## Fe-doped wurtzite GaN with Fe on 16.7% of cation sites, fully relaxed, single Ga₄₀Fe₈N₄₈ SQS
DFT-HSE06 results
remark: not checked against measurements; an electronic state is unsure
lattice parameter a: 3.196 Å
unit-cell dimension along the c axis: 5.183 Å

## vacancy-compensated In-doped zinc-blende ZnO (In on 12.5% and vacancies on 6.25% of cation sites), fully relaxed, single Zn₃₉In₆O₄₈ SQS
DFT (LDA) results
remark: not checked against measurements
lattice parameter a: 4.514 Å

## polar o-HfO₂ with 6.25% of the cations replaced by Na and 4.69% of the O sites left vacant as compensation, fully relaxed, single Hf₃₀Na₂O₆₁ SQS
DFT (LDA) results
remark: not checked against measurements
lattice parameter a: 5.145 Å
b-axis lattice parameter: 4.996 Å
unit-cell dimension along the c axis: 5.040 Å

## Be-doped wurtzite ZnO with Be on 8.33% of cation sites, (0001)-oriented film at +3% biaxial strain, single Zn₄₄Be₄O₄₈ special quasirandom structure
DFT-PBEsol results
remark: not checked against measurements
lattice parameter a: 3.277 Å
unit-cell dimension along the c axis: 4.984 Å